{"compound": "BiMg₂ScO₆", "space_group": "R3, #146", "method": "r²SCAN", "bulk modulus B [GPa]": 146}
{"compound": "MnFe₂Sb₂(PO₄)₆", "space_group": "R-3, #148", "method": "r²SCAN+U", "bulk modulus B [GPa]": 73}
{"compound": "TiRh3Al2", "space_group": "P-3m1", "method": "r²SCAN", "bulk modulus B [GPa]": 214}
{"compound": "Ni3CoTe8", "space_group": "C2/m", "method": "r²SCAN", "bulk modulus B [GPa]": 39}
{"compound": "V₉Ru₃Au₄", "space_group": "P4mm, #99", "method": "r²SCAN", "bulk modulus B [GPa]": 189}
{"compound": "In₂GeI₈", "space_group": "C2/m, #12", "method": "r²SCAN+rVV10", "bulk modulus B [GPa]": 10}
{"compound": "Ca₃VO₄", "space_group": "R-3m, #166", "method": "r²SCAN+U", "bulk modulus B [GPa]": 132}
{"compound": "Cu2GaO4", "space_group": "I41/amd", "method": "r²SCAN", "bulk modulus B [GPa]": 197}
{"compound": "Mg₁₇Ta₈N₂₄", "space_group": "C2/m, #12", "method": "GGA-PBEsol", "bulk modulus B [GPa]": 184}
{"compound": "TaMoO₄", "space_group": "I4₁md, #109", "method": "r²SCAN", "bulk modulus B [GPa]": 232}
{"compound": "Ca₁₀Sb₂Te₇", "space_group": "I-4m2, #119", "method": "r²SCAN+rVV10", "bulk modulus B [GPa]": 40}
{"compound": "Bi₂OS₂", "space_group": "P4/nmm, #129", "method": "r²SCAN+rVV10", "bulk modulus B [GPa]": 72}
{"compound": "Al₃VO₆", "space_group": "Pc, #7", "method": "r²SCAN+U", "bulk modulus B [GPa]": 246}
{"compound": "BiW₂Se₂S₂BrCl₂", "space_group": "P1, #1", "method": "r²SCAN", "bulk modulus B [GPa]": 23}
{"compound": "Ba₃VSe₅", "space_group": "I4/mcm, #140", "method": "r²SCAN+D4", "bulk modulus B [GPa]": 38}
{"compound": "LiNbO3-type FeScO₃", "method": "GGA-PBEsol", "bulk modulus B [GPa]": 177}